Computed values

When CO2 (Pnma) is calculated with DFT (LDA), the hole effective mass (harmonic mean over directions) is 3.622 m_e.
When C18H10Cl2O2S2 (#2) ([100] axis strained uniaxially by +0.75%) is calculated with rVV10 (remark: doubtful), the hole effective mass (harmonic mean over directions) is 4.845 m_e.
We ran r²SCAN+rVV10 on C22F14 (tetradecafluoropentacene) (#14) (biaxially strained by -3% in the (010) plane, cell otherwise fixed) and found that its hole effective mass (harmonic mean over directions) is 1.392 m_e.
We ran DFT-r2SCAN on kaliochalcite (KH3Cu2S2O10) (remark: doubtful) and found that its hole effective mass (harmonic mean over directions) is 3.144 m_e.
When Sn2GeSi5 (Amm2) is calculated with rSCAN, the hole effective mass (harmonic mean over directions) is 0.144 m_e.
When ZnAs2Te (#160) (biaxial ε∥ = -0.5%, (0001) plane) is calculated with v2-sregTM, the hole effective mass (harmonic mean over directions) is 0.241 m_e.
When Ba6HfSn3O14 (#38) is calculated with DFT-PBEsol (remark: doubtful), the hole effective mass (harmonic mean over directions) is 1.446 m_e.
When Bi3SbO2S4 (Cm) (at 1.5 GPa) is calculated with DFT-PBEsol, the hole effective mass (harmonic mean over directions) is 1.637 m_e.